First-principles data

Within DFT-PBEsol, PdNi [#164] is found to have a cell volume per atom of 12.7 A^3/atom.
Within DFT-PBE, a two-dimensional (2D) nanosheet of ordered W0.5Mo0.5Te2 is found to have a lowest optical-branch frequency at the BZ center (negative for an imaginary mode) of 71.83 cm-1.